Calculated properties

crystal  system  theory  remark  result
unsupported (010) nanosheet comprising 2 cationic layers of orthorhombic Pca21-HfO2  uncapped clean surfaces, c-axis polar  one-shot HSE06 on r2SCAN+rVV10 orbitals and geometries  not checked against measurements; it may have no barrier to the lower form; only metastable  γ_surf (mean of both faces) 1.80 J/m²; relative energy with the bulk monoclinic (P21/c) phase set to zero 1549.8 meV per cation
unsupported (001) nanosheet comprising 6 cationic layers of antipolar Pbca-Hf0.5Zr0.5O2  indexing basis (a, b, c) = (10.0, 5.2, 5.1) Å, interleaved Hf and Zr planes, ε_∥ = -3% (biaxial), both faces bare  r2SCAN+rVV10  not checked against measurements; it may have no barrier to the lower form; only metastable  γ_surf (mean of both faces, relative to the equally strained crystal) 2.12 J/m²; total energy referenced to the zero-strain bulk monoclinic phase (space group P21/c) 664.9 meV per cation; E − E_min (E_min: lowest energy found for this film) 33 meV per cation; abs. face-to-face vacuum-level offset 0.00 eV